First-principles data

B3LYP-D4/C-PCM predicts that the first transition state of In-P bond breaking in the aqueous etching of InP by HF (modeled with the In(OH)$_2$(H$_2$O)-PH$_2$ cluster) (no further explicit waters, etchant at 1 mol/L, a path on which the metal first binds the new group; at this point: 2 H transfers) has a In-P distance (bond to the leaving group) of 2.524 Å and a magnitude of the imaginary frequency of 736 cm-1.
rev-vdW-DF2//r2SCAN+rVV10 predicts that the reaction HCl(g) → HCl(surface, split or whole) on HfO$_2$ (001) facet (monoclinic, aminated, bridging NH$_2$ density 3.8 nm⁻², bridging OH density 3.8 nm⁻²) after an areal HCl uptake of 5.7 nm⁻² (1.05 nm² supercell) (remark: not checked against measurements; a rebuilt layer, which a real surface needn't reach; the starting surface has a lower form) has a mean reaction energy (from zero up to this coverage) of -1.34 eV and a mean reaction energy (from 3.8 per nm² up to this coverage) of -0.66 eV.
ωB97M-V//ωB97X-D3(BJ) predicts that the gas-phase dissociative electron attachment e⁻ + InCl2(OH) → InCl(OH)⁻ + Cl (remark: not checked against measurements) has a thermochemical threshold energy at 0 K of 0.79 eV.
DD-PBE0 predicts that substitutional F on the O site in amorphous In-Zn-O (In:Zn = 1:2) (E$_F$ at CBM, vs. ½F$_2$ and ½O$_2$, original O-site coordination: 1 Zn (1.99 Å) + 3 In (2.17, 2.19, 2.35 Å)) (remark: a learned potential made the glass; not checked against measurements; one site in one model) has a formation energy (charge +1) of -1.16 eV and a formation energy (charge -1) of 1.03 eV.
rev-vdW-DF2 predicts that Ti(NH$_2$)Br$_3$ adsorbed on TiN(100) exposing both N and Ti atoms has a shortest bond from adsorbate Ti to surface N of 1.95 Å, a shortest bond from adsorbate Ti to surface Ti of 2.95 Å, a shortest bond from adsorbate Br to surface Ti of 2.69 Å, a shortest bond from adsorbate N to surface Ti of 2.17 Å, a longest Ti-Br bond length within the adsorbate of 2.57 Å and a Ti-N bond length within the adsorbate of 2.06 Å.
rev-vdW-DF2 predicts that CHCHCHCHCC adsorbed on Cu(111) has a net Bader charge on the adsorbate of -0.93 e, a work function change on adsorption (one adsorbate per 0.9 nm²) of -0.66 eV and a highest harmonic wavenumber of the adsorbate of 3062 cm-1.
r2SCAN predicts that an O atom (bonded to 2 In and 2 Ga; 2.98 Å from the defect) at an O vacancy holding two H (charge 0; as two H on metals; the missing O was bonded to 2 Ga and 1 Zn; nearest metals Ga at 1.9 Å, Zn at 2.1 Å, Ga at 2.2 Å, In at 3.4 Å and Ga at 3.7 Å) in low-density amorphous structure of InGaZnO$_4$ at 5.24 grams per cubic centimetre (remark: not checked against measurements; a learned potential made the glass; with the core hole its sign may differ) has an initial-state O 1s binding-energy shift (relative to its element's mean in the defect-free film) of 0.46 eV and an initial-state O 1s binding-energy shift (relative to the same atom without the defect) of -0.16 eV.
HSE06 + Boltzmann transport with a constant mean free path predicts that Li2LaTa2O7 (I4/mmm) (r2SCAN structure) (remark: the same calculation in r2SCAN missed its lab check; the mean Hall coefficient's sign depends on the scattering that is assumed; so anisotropic that a polycrystal's value can lie far from the mean; numerically unsure, as it hardly conducts in one direction) has an ordinary weak-field Hall coefficient at 295 K (negative if electron-like) (field along a) of -5.00 ×10⁻¹⁰ m³/C, an ordinary weak-field Hall coefficient at 295 K (negative if electron-like) (field along c) of -8.93 ×10⁻¹⁰ m³/C and an ordinary weak-field Hall coefficient at 295 K (negative if electron-like) (averaged over directions) of -6.31 ×10⁻¹⁰ m³/C.
HSE06 on r2SCAN geometries gives an O vacancy holding one H (charge 0; as H on metal; the missing O was bonded to 3 In and 1 Ga; nearest metals In at 2.2 Å, Ga at 2.5 Å, In at 2.7 Å, In at 2.9 Å and Zn at 3.4 Å) in amorphous indium gallium zinc oxide with an atomic ratio of In:Ga:Zn = 5:1:6 (remark: not checked against measurements; a learned potential made the glass; it may ionize in a larger cell; this form is never the stable one in HSE06) a standard deviation of the whole ESR pattern from In, Ga and H hyperfine splittings of 55.2 mT, a standard deviation of the whole ESR pattern from In, Ga and H hyperfine splittings (without the nucleus that adds most) of 17.9 mT and a participation ratio of the spin (as a share of a cell of about 160 atoms) of 0.049.
LAK on r2SCAN geometries gives a Zn atom (neighbours O at 1.91, 1.94, 1.96 and 2.00 Å; H at 1.98 Å; nearest metal Zn at 2.91 Å; 1.98 Å from the defect) at interstitial H (charge 0; as H on metal; nearest metals Zn at 1.8 Å, Zn at 1.8 Å, Zn at 2.0 Å, Zn at 2.6 Å and Ga at 2.8 Å) in amorphous oxide of Ga and Zn in the atomic ratio 1:2 (remark: a learned potential made the glass; the structure isn't a minimum in HSE06; this form is never the stable one in HSE06) a net s spin on the atom (in its PAW sphere) of -0.007 electrons, a net p spin on the atom (in its PAW sphere) of -0.006 electrons and a net d spin on the atom (in its PAW sphere) of 0.058 electrons.
r2SCAN gives interstitial Mo in amorphous Al$_2$O$_3$ (charge state +2, averaged over the lowest-energy site in each cell) (remark: a learned potential made the glass) a Bader charge of Mo of 1.38 e and a net spin moment of 3.5 μB.
r2SCAN+rVV10 predicts that the etch step (*Si)2(*SiH)SiH + Cl2(g) → (*Si)2SiHCl + *SiHCl (Cl2 breaking the Si-Si dimer bond) on silicon (100)-(2×1) with a single hydrogen on each dimer atom (1.18 nm² supercell) has a zero-point correction to the activation barrier (from the adsorbed state) of -0.01 eV, a zero-point correction to the transition-state energy (relative to the separated reactants) of 0.00 eV, a zero-point correction to the adsorption energy before reaction of 0.01 eV and a zero-point correction to the reaction energy (from the separated reactants to the product) of 0.06 eV.
HSE06 predicts that interstitial Li in α-quartz SiO2 (P3221) (net spin 1 μB at charge 0 and 0 μB at charge -1) (remark: one charge is never the lowest (negative U); such energies were too low in their lab check) has a vertical photoionization energy (electron release from charge -1) of 4.00 eV and a vertical emission energy if radiative (hole capture at charge -1) of 3.82 eV.
r2SCAN predicts that an In atom (bonded to 5 O and 1 H; to 5 O without the defect; 1.97 Å from the defect) at interstitial H (charge -1; as H on metal; nearest metals Zn at 1.5 Å, In at 2.0 Å, In at 3.3 Å, Zn at 3.6 Å and In at 3.7 Å) in amorphous indium gallium zinc oxide with an atomic ratio of In:Ga:Zn = 1:1:2 (remark: not checked against measurements; a learned potential made the glass; usually not the lowest form at this charge; includes a lasting rearrangement of the glass; without the cell's charged background, about 0.2 eV higher per unit of positive charge; with the core hole its sign may differ) has an initial-state In 1s binding-energy shift (relative to its element's mean in the defect-free film) of -0.11 eV and an initial-state In 1s binding-energy shift (relative to the same atom without the defect) of -0.22 eV.
r2SCAN+rVV10 predicts that a freestanding Hf$_{0.5}$Zr$_{0.5}$O$_2$ membrane with (011) faces and 8 cation layers, derived from the polar oIII polymorph (Pca2_1) (polar axis: c, cation order: alternating Hf/Zr planes, cell: 1×2 (75 Å²), positive face: 1 F⁻ added per cell, negative face: 1 O replaced with F per cell) (remark: not checked against measurements; includes the effect of the field from its faces' net charge) has an excess energy per surface area (mean of both faces, relative to the crystal and free HF and H2O at 0 K) of 1.548 J/m² and an energy relative to the bulk monoclinic (P21/c) phase and free HF and H2O at 0 K of 491.3 meV per cation.
PBEsol gives Mg-doped polar orthorhombic HfO$_2$ (Pca2₁) with Mg on 3.12% of cation sites and charge-compensating vacancies on 1.56% of O sites (epitaxial constraint: polar phase (111), biaxial strain +3%, orientation of lowest energy for this phase, 1 SQS, Hf$_{31}$MgO$_{63}$) (remark: not checked against measurements) a shortest edge of the pseudocubic cell of 5.082 Å, a middle edge of the pseudocubic cell of 5.094 Å and a longest edge of the pseudocubic cell of 5.295 Å.